Task: estimate the r²SCAN result for Mn5CoGa2 (space group Pmn21).
Answer: energy gain of the most stable altermagnetic configuration over the lowest non-altermagnetic one 44.9 meV per magnetic atom, mean altermagnetic band splitting 0.036 eV, maximum altermagnetic splitting ΔE_max 0.23 eV and maximum spin polarization of the current over all directions 56 %